Computed values

layered LiCrO2 (R-3m), +1.6% uniaxial strain along [0001], other dimensions held
functional: HSE03
remark: not the ground state
magnetic moment per atom: 0.75 μB per atom

La2Ni3MnSi4 (P-4m2), on the lattice of La2Ni3MnGe4
functional: r2SCAN meta-GGA
elastic constant C33: 138.8 GPa
elastic constant C44: 74.30 GPa
maximum local spin moment: 3.739 Bohr magnetons
VRH Poisson's ratio: 0.239
vL (polycrystal): 5.248 km/s
speed of sound (shear waves, polycrystal): 3.074 km/s